First-principles data

formula & case & theory & remark & ¹⁷O quadrupole coupling constant (C_Q) [MHz] \\
\hline
amorphous InGaZnO4 (cooled at 270 K/ps) & O atom (bonded to 2 In, 1 Ga and 1 Zn at 1.98 to 2.18 Å), defect-free, quenched sample 3 & r²SCAN with semicore states & such values missed their lab check; a learned potential made the glass; the sign means little, as η is near 1 & -1.39 \\